First-principles data

formula  case  method  remark  result
amorphous SiO<sub>2</sub> with a methylated surface, used as a model of SiOCH, having 2.8 Si-CH<sub>3</sub> and 1.4 OH per square nanometer  reaction O-H* + Ru(tmm)(CO)3 → O-Ru(CO)3(tmm·H)* (Ru(tmm)(CO)3 = tricarbonyl(trimethylenemethane)ruthenium) at a full inhibitor layer of octylphosphonic acid (bound by OctPO3H2 + OH* → PC8H18O3* + H2O; 0.7 per nm²), 1.45 nm² supercell, gas pressure 10 Pa  transition-state theory on optB88-vdW//r2SCAN+rVV10  not checked against measurements; one patch of a glass that a learned potential made; the product can fall back, so it assumes a further step that takes 1 s; the slab may have a lower form; with estimated vibrations  log10 of the net rate per site in s⁻¹, ignoring competing reactions (150 °C) -23.3; log10 of the net rate per site in s⁻¹, ignoring competing reactions (250 °C) -21.5; log10 of the net rate per site in s⁻¹, ignoring competing reactions (350 °C) -20.3
clean W(110) surface  reaction Hf(NMe2)4 → C8H23HfN4* + H* (by C-H scission; Hf(NMe2)4 = tetrakis(dimethylamido)hafnium) at a full inhibitor layer of bis(dimethylamino)dimethylsilane (bound by SiMe2(NMe2)2 → SiC4H12N* + C2H6N*; 1.3 per nm²), less one molecule per cell,, 1.48 nm² supercell, gas pressure 10 Pa  transition-state theory on r2SCAN+rVV10  not checked against measurements; with estimated vibrations  log10 of the net rate per site in s⁻¹, ignoring competing reactions (150 °C) 4.1; log10 of the net rate per site in s⁻¹, ignoring competing reactions (250 °C) 4.1; log10 of the net rate per site in s⁻¹, ignoring competing reactions (350 °C) 4.0
bare Ru(0001)  reaction HfCl4 → HfCl4* (between the inhibitors) at a full inhibitor layer of pivalic acid (bound by tBuCOOH → C5H9O2* + ½ H2; 3.8 per nm²), less one molecule per cell,, 1.57 nm² cell, gas at 10 Pa  transition-state theory on optB88-vdW//r2SCAN+rVV10  not checked against measurements; from a constrained structure, not a true saddle; other bonds change too; the inhibitors move aside, over an unknown barrier; the top may be a constrained point on the way into the layer; with estimated vibrations  log10 of the net rate per site in s⁻¹, ignoring competing reactions (150 °C) -1.7; log10 of the net rate per site in s⁻¹, ignoring competing reactions (250 °C) -1.4; log10 of the net rate per site in s⁻¹, ignoring competing reactions (350 °C) -1.1
amorphous Al2O3 with 7.2 OH per nm²  reaction [C4H10O3Si]H* + MoCl5 → [C4H10O3Si]MoCl4* + HCl at a full inhibitor layer of butyltrihydroxysilane (bound by Si(nBu)(OH)3 + OH* → SiC4H11O3* + H2O; 3.6 per nm²), less one molecule per cell,, 1.11 nm² cell, gas at 10 Pa  transition-state theory on optB88-vdW//r2SCAN+rVV10  not checked against measurements; one patch of a glass that a learned potential made; the reference layer relaxed to a lower form; the slab has a lower form; with estimated vibrations  log10 of the net rate per site in s⁻¹, ignoring competing reactions (250 °C) 4.0; log10 of the net rate per site in s⁻¹, ignoring competing reactions (400 °C) 3.8; log10 of the net rate per site in s⁻¹, ignoring competing reactions (550 °C) 3.3
β-Si<sub>3</sub>N<sub>4</sub>(0001) surface with OH and NH densities of 6.0 and 6.0 nm⁻², respectively  reaction C3H9OSi* + H* → C3H10OSi at a full inhibitor layer of (dimethylamino)trimethylsilane (bound by SiMe3(NMe2) + H* → SiC3H9* + C2H7N; 2.0 per nm²), A = 1.50 nm² per cell  transition-state theory on ωB97M-V//r2SCAN+rVV10  r2SCAN+rVV10 missed its lab check on layers' densities and losses; no saddle was found; the product isn't quite the equation's; the slab has a lower form  log10 of the net rate per site in s⁻¹, ignoring competing reactions (150 °C) -32.4; log10 of the net rate per site in s⁻¹, ignoring competing reactions (250 °C) -22.6; log10 of the net rate per site in s⁻¹, ignoring competing reactions (350 °C) -15.9; log10 of the net rate per site in s⁻¹, ignoring competing reactions (450 °C) -11.1
a-HfO<sub>2</sub> (6.7 OH/nm²)  reaction C5H13O2Si* + H2O → C5H14O3Si + H* at a full inhibitor layer of trimethoxy(propyl)silane (bound by Si(nPr)(OMe)3 + H* → SiC5H13O2* + CH4O; 2.5 per nm²), 1.19 nm² supercell, gas pressure 10 Pa  transition-state theory on ωB97M-V//r2SCAN+rVV10  r2SCAN+rVV10 missed its lab check on layers' densities and losses; a higher saddle may lie on the way; one patch of a glass that a learned potential made; the loss may only thin the layer; with estimated vibrations  log10 of the net rate per site in s⁻¹, ignoring competing reactions (150 °C) -10.4; log10 of the net rate per site in s⁻¹, ignoring competing reactions (250 °C) -8.4; log10 of the net rate per site in s⁻¹, ignoring competing reactions (350 °C) -7.0; log10 of the net rate per site in s⁻¹, ignoring competing reactions (450 °C) -5.9
clean Mo(110) surface  reaction WF6 → WF5* + F*, 1.12 nm² supercell, gas pressure 10 Pa  transition-state theory on optB88-vdW//r2SCAN+rVV10  r2SCAN+rVV10 missed its lab check on sticking probabilities; a higher saddle may lie on the way; a lower path may exist; the adsorbed molecule has a nearly broken bond; the product can fall back, so it assumes a further step that takes 1 s  log10 of the net rate per site in s⁻¹, ignoring competing reactions (150 °C) 3.3; log10 of the net rate per site in s⁻¹, ignoring competing reactions (250 °C) 2.7; log10 of the net rate per site in s⁻¹, ignoring competing reactions (350 °C) 2.3; log10 of the net rate per site in s⁻¹, ignoring competing reactions (450 °C) 2.0
clean TiN(100)  reaction SiMe3(NEt2) → C7H18NSi* + H* (by C-H scission, on the surface's metal atoms; SiMe3(NEt2) = (diethylamino)trimethylsilane), 1.16 nm² supercell, gas pressure 10 Pa  transition-state theory on rev-vdW-DF2//r2SCAN+rVV10  this method missed its lab check on sticking probabilities; assumes that the H is carried off; with estimated vibrations  log10 of the net rate per site in s⁻¹, ignoring competing reactions (150 °C) -12.5; log10 of the net rate per site in s⁻¹, ignoring competing reactions (250 °C) -10.4; log10 of the net rate per site in s⁻¹, ignoring competing reactions (350 °C) -8.9; log10 of the net rate per site in s⁻¹, ignoring competing reactions (450 °C) -7.9
Si(100)-(2×1), with one H on each dimer atom  reaction pyridine → C5H5N* (in which the surface's Si-Si bond parts), 1.18 nm² cell, gas at 10 Pa  transition-state theory on r2SCAN+rVV10  this method missed its lab check on sticking probabilities; the product can fall back, so it assumes a further step that takes 1 s  log10 of the net rate per site in s⁻¹, ignoring competing reactions (150 °C) -13.0; log10 of the net rate per site in s⁻¹, ignoring competing reactions (250 °C) -13.1; log10 of the net rate per site in s⁻¹, ignoring competing reactions (350 °C) -13.1; log10 of the net rate per site in s⁻¹, ignoring competing reactions (450 °C) -13.1
clean Cu(111) surface  reaction Hf(NMe2)4 → Hf(NMe2)3* + NMe2* (Hf(NMe2)4 = tetrakis(dimethylamido)hafnium) at a full inhibitor layer of CF3COOH (bound by CF3COOH → C2O2F3* + ½ H2; 6.1 per nm²), 1.48 nm² supercell, gas pressure 10 Pa  transition-state theory on optB88-vdW//r2SCAN+rVV10  not checked against measurements; a lower path may exist; from a constrained structure, not a true saddle; the adsorbed precursor is ionized, so this holds only at about one per cell; the final products' energy is unknown; the inhibitors move aside, over an unknown barrier; with estimated vibrations  log10 of the net rate per site in s⁻¹, ignoring competing reactions (150 °C) -49.3; log10 of the net rate per site in s⁻¹, ignoring competing reactions (250 °C) -40.8; log10 of the net rate per site in s⁻¹, ignoring competing reactions (350 °C) -35.1